DFT results

PBEsol ΔSCF on r2SCAN+rVV10 geometries gives a surface F atom (bonded to Hf, and to Ti of the adsorbate; level with the adsorbate-free surface's top heavy atom; one of 2 alike) beside intact adsorbed TiCl4 on monoclinic HfO<sub>2</sub> (-111) surface after fluorination (18.3 × 10¹⁴ F atoms/cm²) (coverage 0.76 per nm²) (remark: its lab check passed, but had no case like this; the surface is metastable, as it has a lower form; partly dissociated, with a bond stretched by over 18%; a bond of the surface opens) an E<sub>B</sub>(F 1s) (adsorbate-free surface E<sub>vac</sub> = 0, calibrated to one experimental line) of 691.87 eV.